r²SCAN predicts that Y-site Na (NaY) in trigonal YOF (remark: this charge state isn't settled) has a Bader charge of the Na atom in charge state +2 of 0.89 e and a Bader charge of the Na atom in charge state +1 of 0.89 e. r2SCAN+rVV10 gives an interstitial Na atom (Na_{i}) in molybdenite (MoS2) (#194) a Bader charge of the Na atom in charge state +1 of 0.84 e.